DFT results

We ran r²SCAN on cobalt disilicide in Fm3̄m (CaF2-type, under pure shear stress on (111) along [11̄0]) (remark: past the first instability in r2SCAN) and found that its length of the most stretched Si–Si bond at 35% shear strain is 3.581 Å, its length of the most stretched Si–Si bond at 36.8% shear strain is 3.628 Å, its length of the most stretched Si–Si bond at 38.5% shear strain is 3.676 Å and its length of the most stretched Si–Si bond at 42% shear strain is 3.711 Å.
When elemental silicon in P6₃/mmc (hexagonal-diamond structure, in tension along [0001], other stresses relaxed) is calculated with r²SCAN, the length of the most stretched Si–Si bond at 0% tensile strain is 2.369 Å, the length of the most stretched Si–Si bond at 1% tensile strain is 2.385 Å, the length of the most stretched Si–Si bond at 2.5% tensile strain is 2.410 Å, the length of the most stretched Si–Si bond at 5% tensile strain is 2.455 Å, the length of the most stretched Si–Si bond at 7.5% tensile strain is 2.507 Å and the length of the most stretched Si–Si bond at 10% tensile strain is 2.564 Å.